DFT results

* BaNi2S2 (I4/mmm): r2SCAN meta-GGA (remark: the magnetic order is undecided) largest atomic magnetic moment 0.92 μ_B, saturation magnetization 0.26 T, absolute DOS spin polarization at EF 100 %, FM stabilisation energy against the most favourable competing order 1 meV per magnetic atom
* Ga1 H2 N1 (P3m1): HSE06+D3 ΔEf -0.33 eV/atom
* zirconium triiodide (P63/mcm): r2SCAN+rVV10 mass density 5.18 g/cm^3, decomposition energy (negative if stable) -52 meV atom⁻¹, cohesive energy Ec 3.69 eV/atom, density of states at the Fermi level 0.35 per eV per atom; vs lab value: density = 5.18 g/cm³ (hexagonal)
* danburite (CaSi2B2O8): PBE0 calculated minimum vertical gap between the valence and conduction bands 8.41 eV, mass density 2.98 g/cm^3; vs lab value: density = 3 g/cm³ (danburite, single crystal)